DFT results

| Formula | Symmetry | Case | Theory | Remark | Result | lab value |
|---|---|---|---|---|---|---|
| kesterite-type Cu2ZnGeS4 | - | temperature: 300, bands: hse06, carriers: electrons, doping: 19 | strained cells' levels (r²SCAN, without spin-orbit coupling) | - | electron DP constant 6.3 eV | - |
| monoclinic Gd2W2O9 | No. 14 | - | r2SCAN meta-GGA | - | cell volume per atom 12.4 Å^3/atom | - |
| Cs2ReF7 | C2/c | - | r2SCAN meta-GGA | - | ΔHf -2.77 eV atom⁻¹ | - |
| AgP2 | P21/c | - | r2SCAN meta-GGA | - | shear modulus G 29 GPa; E 78 GPa | - |
| SrTiN2 | P4/nmm | - | r²SCAN+rVV10 | - | shear modulus G 56 GPa; E 147 GPa | - |
| triclinic Ag2CdSnTe3S | No. 1 | - | HSE06 hybrid DFT | - | theoretical band gap 0.90 eV | - |
| wadsleyite (Mg2SiO4) | No. 74 | - | r2SCAN meta-GGA | - | static relative permittivity 7.6 | Mg2SiO4 (forsterite, orthorhombic, Pnma): static permittivity = 6.2 |
| monoclinic Mn2TaSe6 | No. 12 | - | r²SCAN+U | - | shear modulus G 16 GPa; E 40 GPa | - |
| RbMnIO6 | P312 | - | r²SCAN+U | - | K0 60 GPa | - |
| orthorhombic CaPtO3 | No. 63 | - | PBE0 | - | magnetization M 0.00 μ_B/atom | - |
| orthorhombic Y4Co3Cu | No. 25 | - | DFT (PBEsol) | - | volumetric mass density 6.27 g/cm³; ΔE vs. competing phases 29 meV atom⁻¹; total density of states (TDOS) at EF 1.03 per eV per atom | - |
| rhombohedral Rh3Pd2 | No. 166 | - | r²SCAN+rVV10 | - | magnetization M 0.00 μ_B/atom | - |
| orthorhombic CsCuMgS2 | No. 67 | - | r2SCAN meta-GGA | - | cell volume per atom 26.0 Å^3/atom | - |
| monoclinic SrSe3 | No. 7 | - | HSE06 hybrid DFT | - | theoretical lowest direct bandgap 1.31 eV | - |
| monoclinic Ag2CdSiSe3S | No. 7 | - | r2SCAN meta-GGA | - | volumetric mass density 5.22 g/cm³; ΔE vs. competing phases 11 meV atom⁻¹; cohesive energy per atom 3.24 eV atom⁻¹ | - |
| tetragonal In2AlBi3 | No. 119 | - | r²SCAN+rVV10 | - | ΔHf -0.01 eV atom⁻¹ | - |
| tetragonal CuZn2BO4 | No. 121 | - | HSE06 hybrid DFT | - | ΔHf -1.60 eV atom⁻¹ | - |
| tetragonal GdMgSn | No. 139 | (1 1 0) face | r2SCAN meta-GGA | - | work function φ 3.83 eV | - |
| orthorhombic Ru3Al2Si | No. 71 | - | r2SCAN meta-GGA | - | K0 245 GPa | - |
| Mg6HgMnO8 | P4/mmm | temperature: 300, grain: 20, mass of: Hg, mass: 65.4 | Boltzmann equation in r²SCAN+U, with Hg's mass set to 65.4 | without scattering by spins | r2SCAN+U phonon thermal conductivity in the b direction at 300 K from the Boltzmann transport equation with one element's atomic mass changed 5.54 W/m·K; κL along c at 300 K (r2SCAN+U BTE, modified mass for one element) 4.14 W/m·K; directionally averaged κL (300 K, 20 nm grains, r²SCAN+U phonon BTE, one element's mass modified) 3.13 W/m·K | - |
| zinc-blende InAs | - | - | Meep, on r²SCAN+rVV10 with the gap of HSE06 | - | ER of the wire-grid polarizer (WGP) at 365 nm 22.3 dB; wire-grid polarizer transmittance at 365 nm 69 % | - |
| tetragonal CdIn2GeN4 | No. 121 | - | strained cells' levels (r²SCAN, without spin-orbit coupling) | - | electron DP constant 4.0 eV | - |
| cubic Hf2Co6B | No. 225 | - | r2SCAN meta-GGA | - | volumetric mass density 11.43 g/cm³; ΔE vs. competing phases 54 meV atom⁻¹; cohesive energy per atom 5.55 eV atom⁻¹; total density of states (TDOS) at EF 0.31 per eV per atom | - |
| monoclinic In3GaN4 | No. 8 | - | r²SCAN with independent particles and HSE06's gap, where absorption reaches 1 per μm | - | absorption onset (α = 1 μm⁻¹) 1.11 eV | - |
| MgInGaTe4 | I-4 | temperature: 300 | HSE06 hybrid DFT | - | BTE-calculated κ_latt in the direction of easiest heat flow at 300 K (DFT-HSE06) 5.60 W/m·K; Tr(κL)/3 of the isotope-pure crystal at 300 K from the phonon Boltzmann equation with HSE06 4.88 W/m·K; fraction of the scattering of heat-carrying phonons arising from four-phonon (4ph) processes in an HSE06 Boltzmann transport calculation at 300 K 10.0 %; Λ at κ_cum/κL = 0.5 (HSE06 phonon BTE, 300 K) 78.8 nm; phonon thermal conductivity along a at 300 K from the BTE with HSE06 force constants 5.60 W/m·K; lattice thermal conductivity κb at 300 K from HSE06 BTE calculations 5.60 W/m·K | - |
| trigonal CaMg2As2 | No. 164 | - | r²SCAN+rVV10 | - | r2SCAN-BTE κl ∥ a at 300 K 7.74 W/m·K; lattice thermal conductivity along the b axis at 300 K (BTE, r2SCAN) 7.74 W/m·K; κph ∥ c (300 K, BTE, r2SCAN) 6.42 W/m·K; κ-weighted median phonon MFP (r2SCAN, BTE, 300 K) 28.9 nm; isotopically pure average lattice thermal conductivity at 300 K (r2SCAN, BTE) 7.40 W/m·K; relative weight of four-phonon processes in the scattering of heat-conducting phonons at 300 K (r2SCAN Boltzmann transport) 6.4 % | - |
| tetragonal FeCo2 | No. 139 | - | r2SCAN meta-GGA | - | volumetric mass density 8.57 g/cm³; ΔE vs. competing phases 6 meV atom⁻¹; cohesive energy per atom 4.83 eV atom⁻¹; total density of states (TDOS) at EF 0.61 per eV per atom | - |
| tetragonal La4Cu3Bi8 | No. 111 | - | r²SCAN, from the optical spectrum | - | free-carrier plasma frequency ωp 4.50 eV | - |
| LaIrIn2 | Cmcm | (170) surface | r2SCAN meta-GGA | - | work function φ 3.43 eV | - |
| BaTa7O9 | P4/mmm | - | r2SCAN meta-GGA | - | magnetization M 0.00 μ_B/atom | - |
| tetragonal Sc2Co | No. 140 | (2 1 1) face | r2SCAN meta-GGA | - | surface formation energy 1.15 J m⁻² | - |
| trigonal BiSiTe3 | No. 162 | - | r²SCAN's bands fitted to HSE06's (with spin-orbit coupling) | - | HSE06+SOC band gap of the bands used 0.34 eV | - |